crystal, symmetry, case, functional, remark, result
(001) CuAg3 surface, P4/nmm, t_film = 15.3 Å, DFT-HSE06, -, density of states within about 0.2 eV of the Fermi energy 0.215 states/eV per atom
(100) RhTiBaP2 surface, I-4m2, t_film = 5.9 Å, DFT-PBEsol, -, density of states within about 0.2 eV of the Fermi energy 0.750 states/eV per atom
Mo4VSi3, -, "(101) slab, ≈11-Å-thick layer, indices in the ordered crystal's lattice basis", HISS, -, density of states within about 0.2 eV of the Fermi energy 0.512 states/eV per atom
Pd2Nb, Immm, -, DFT-HSE06, -, density of states within about 0.2 eV of the Fermi energy 0.481 states/eV per atom; average Fermi velocity 6.862 10⁵ m/s
(001) Zn5CuHf6 surface, Immm, t_film = 13.8 Å, rev-vdW-DF2, -, density of states within about 0.2 eV of the Fermi energy 0.785 states/eV per atom
UNI, P4/nmm, "nanosheet, 1-layer slab", rVV10+SOC, doubtful, density of states within about 0.2 eV of the Fermi energy 0.988 states/eV per atom
(100) IrFe2 surface, C2/m, t_film = 16.7 Å, HISS, -, density of states within about 0.2 eV of the Fermi energy 0.281 states/eV per atom; spin polarisation in the vicinity of the Fermi level -17.67 %; maximum site-projected spin moment 3.385 μB
ScZr4N5, -, "(110) film, about 10 Å thick ({210} on the underlying cubic axes)", BEEF-vdW, -, density of states within about 0.2 eV of the Fermi energy 0.373 states/eV per atom
Cr2ZnC, R-3m, "(11-20) surface, 8.4 Å film", DFT-PBEsol, -, density of states within about 0.2 eV of the Fermi energy 0.882 states/eV per atom; spin polarisation in the vicinity of the Fermi level 21.56 %; maximum site-projected spin moment 2.309 μB
MnIr2Ni6, P-1, "(001) surface, 21.6 Å film", DFT-r2SCAN, not the ground state, density of states within about 0.2 eV of the Fermi energy 0.925 states/eV per atom; spin polarisation in the vicinity of the Fermi level -41.08 %; maximum site-projected spin moment 3.533 μB
Pd3Ni3Ge2Si, P-62m, -, r²SCAN+rVV10, -, density of states within about 0.2 eV of the Fermi energy 0.268 states/eV per atom
AgScAs2, -, "(101) slab, ≈11-Å-thick layer, indices in the ordered crystal's lattice basis", DFT (LDA), -, density of states within about 0.2 eV of the Fermi energy 0.429 states/eV per atom
(100) Zn5Au2Co surface, I4/mmm, t_film = 5.9 Å, DFT (LDA), -, density of states within about 0.2 eV of the Fermi energy 0.403 states/eV per atom
(100) ZrNiGeAs surface, P4/nmm, t_film = 7.4 Å, DFT-PBEsol, -, density of states within about 0.2 eV of the Fermi energy 0.810 states/eV per atom
BaPt2GeBi, P21/m, -, rMS-RPBEl, -, density of states within about 0.2 eV of the Fermi energy 0.381 states/eV per atom
Zn8Ir, -, "(100) slab, ~8 Å thick ({110} of the parent cubic lattice)", optPBE-vdW, -, density of states within about 0.2 eV of the Fermi energy 0.322 states/eV per atom
(11-20) NbTa2ZrN4 surface, P-6m2, t_film = 7.5 Å, DFT-PBEsol, -, density of states within about 0.2 eV of the Fermi energy 0.623 states/eV per atom
RhCr2N, R3m, -, DFT-PBEsol, -, density of states within about 0.2 eV of the Fermi energy 0.896 states/eV per atom; average Fermi velocity 2.706 10⁵ m/s; shear modulus (VRH average) 150.3 GPa; Hill-averaged Young's modulus 387.7 GPa; elastic stiffness c11 510.2 GPa; elastic stiffness c12 168.2 GPa
AgAl8, I4/mmm, -, DFT (LDA), -, density of states within about 0.2 eV of the Fermi energy 0.335 states/eV per atom
(100) disilicon carbide surface, I-4m2, t_film = 8.1 Å, DFT-r2SCAN, -, density of states within about 0.2 eV of the Fermi energy 0.155 states/eV per atom
(001) In2IrSr surface, Cmcm, t_film = 8.0 Å, DFT-HSE06, -, density of states within about 0.2 eV of the Fermi energy 0.413 states/eV per atom
(10-10) GaPd2La surface, P63/mmc, t_film = 7.6 Å, DFT-PBEsol, doubtful, density of states within about 0.2 eV of the Fermi energy 0.633 states/eV per atom
(100) Bi2In8Au surface, C2/m, t_film = 8.5 Å, MVS, -, density of states within about 0.2 eV of the Fermi energy 0.451 states/eV per atom
(10-10) NiScMg surface, P-62m, t_film = 18.2 Å, optPBE-vdW, -, density of states within about 0.2 eV of the Fermi energy 0.865 states/eV per atom